DFT results

compound, symmetry, system, functional, remark, activation energy of diffusion at a fixed vacancy concentration [eV]
NTi2, P4_2/mnm, "Al diffusion via vacancies, on Ti's site, paired with a vacancy of Ti", optB86b-vdW on r2SCAN geometries, the same calculation in r2SCAN missed its lab check, 2.00